PtHg<sub>4</sub> (space group Im-3m, no. 229), point defect Mg<sub>Hg</sub>, 5% Mg doping; r²SCAN; lattice constant a: 6.294 Å; mean distance from the doped site to its 2 nearest neighbours: 2.643 Å; change in volume per atom: -0.561 %
InScS<sub>3</sub> (space group P6<sub>3</sub>/mmc, no. 194); GGA-PBE; lattice constant a: 4.156 Å; lattice constant c: 15.72 Å; density: 3.615 g/cm³; mean distance to the nearest neighbour: 2.554 Å; shortest distance between two atoms: 2.400 Å
ZrNb<sub>3</sub>Si<sub>2</sub>C<sub>6</sub> (space group P3m1, no. 156), point defect N<sub>C</sub> (site 3 of 6), 1 out of 18; r²SCAN; lattice constant a: 3.300 Å; lattice constant c: 16.79 Å; mean distance from the doped site to its 4 nearest neighbours: 2.004 Å; change in volume per atom: -0.550 %
TiPdSi<sub>2</sub> (space group Pmc2<sub>1</sub>, no. 26); GGA-PBEsol; lattice constant a: 3.728 Å; lattice constant b: 4.758 Å; lattice constant c: 6.525 Å; density: 6.039 g/cm³; mean distance to the nearest neighbour: 2.442 Å; shortest distance between two atoms: 2.435 Å
WSiC<sub>2</sub> (space group R3m, no. 160), vanadium on the W site, 1 out of 7; GGA-PBE; lattice constant a: 3.112 Å; lattice constant c: 16.72 Å; mean distance from the doped site to its 4 nearest neighbours: 2.005 Å; change in volume per atom: -0.724 %
Zn<sub>5</sub>HgSe<sub>2</sub>Te<sub>4</sub> (space group P3m1, no. 156), point defect Sb<sub>Te</sub> (site 3 of 4), 25% Sb doping; GGA-PBE; lattice constant a: 4.244 Å; lattice constant c: 21.66 Å; mean distance from the doped site to its 4 nearest neighbours: 2.669 Å; change in volume per atom: -1.281 %
ordered Cd<sub>0.5</sub>Zn<sub>0.5</sub>Te (space group P3m1, no. 156), point defect Hg<sub>Cd</sub> (site 3 of 3), 1 out of 12; GGA-PBEsol; lattice constant a: 4.421 Å; lattice constant c: 21.98 Å; mean distance from the doped site to its 4 nearest neighbours: 2.789 Å; change in volume per atom: 0.079 %
RuCo6 (space group C2/m); GGA-PBEsol (remark: doubtful); lattice constant a: 7.864 Å; lattice constant b: 3.495 Å; lattice constant c: 5.535 Å
GeSi7 (space group Pm), As substituting for Si (site 1 of 7), 1 in 28; r²SCAN; lattice constant a: 6.360 Å; lattice constant b: 3.852 Å; lattice constant c: 6.699 Å; mean distance from the doped site to its 4 nearest neighbours: 2.449 Å; change in volume per atom: 0.397 %
CaZn<sub>2</sub>Sb<sub>2</sub> (space group P-3m1, no. 164), point defect As<sub>Sb</sub>, 1 out of 12; GGA-PBEsol; lattice constant a: 4.394 Å; lattice constant c: 7.307 Å; mean distance from the doped site to its 4 nearest neighbours: 2.553 Å; change in volume per atom: -1.577 %
TiMoP<sub>2</sub> (space group Imm2, no. 44), point defect S<sub>P</sub> (next to 4 Mo and 2 Ti), 1 out of 18; r²SCAN; lattice constant a: 3.208 Å; lattice constant b: 3.292 Å; lattice constant c: 11.17 Å; mean distance from the doped site to its 6 nearest neighbours: 2.490 Å; change in volume per atom: -0.036 %
ZnS (space group Cm, no. 8), point defect Li<sub>Zn</sub> (site 5 of 5), 1 out of 15; GGA-PBEsol; lattice constant a: 6.562 Å; lattice constant b: 3.784 Å; lattice constant c: 15.64 Å; mean distance from the doped site to its 4 nearest neighbours: 2.355 Å; change in volume per atom: -0.123 %
LiAgCl<sub>2</sub> (space group R3m, no. 160), point defect O<sub>Cl</sub> (next to 1 Ag and 3 Li), 1 out of 14; GGA-PBEsol; lattice constant a: 3.902 Å; lattice constant c: 19.66 Å; mean distance from the doped site to its 4 nearest neighbours: 1.901 Å; change in volume per atom: -4.821 %
Pd2Pt4Ge3 (space group Amm2); GGA-PBE; lattice constant a: 3.659 Å; lattice constant b: 11.51 Å; lattice constant c: 6.709 Å; density: 14.23 g/cm³; mean distance to the nearest neighbour: 2.529 Å; shortest distance between two atoms: 2.464 Å
GaAlAs2 (space group P3m1); GGA-PBEsol; lattice constant a: 4.011 Å; lattice constant c: 6.600 Å; density: 4.452 g/cm³; mean distance to the nearest neighbour: 2.460 Å; shortest distance between two atoms: 2.455 Å
MoN (space group P63/mmc), S substituting for N, 1 in 16; GGA-PBEsol; lattice constant a: 2.858 Å; lattice constant c: 11.40 Å; mean distance from the doped site to its 6 nearest neighbours: 2.292 Å; change in volume per atom: 2.790 %